{"compound": "Si6CGe5", "space_group": "C222", "system": "neutral point defect O_i, 24-atom cell", "method": "r2SCANh", "calculated largest spacing between adjacent energy levels near the Fermi level [eV]": 0.939, "calculated highest occupied to lowest unoccupied eigenvalue gap [eV]": 0.939}
{"compound": "CsLuTe2(11-20) surface", "space_group": "P63/mmc", "system": "8.8 Å film", "method": "DFT-HSE06", "conduction band minimum below the vacuum level [eV]": 2.07}